How well do first-principles methods describe monticellite (CaMgSiO4) (Pnma)?

Thermal expansion at 300 K
- calculated, r2SCAN, quasi-harmonic to first order: 9.2 10⁻⁶/K
- calculated, DFT (r2SCAN): 9.5 10⁻⁶/K
- calculated, a learned potential, quasi-harmonic to first order, on a structure that the potential relaxed and DFT didn't: 9 10⁻⁶/K
- lab: 10.8 10⁻⁶/K (monticellite)
- lab: 12.8 10⁻⁶/K (monticellite, 273 to 1473 K)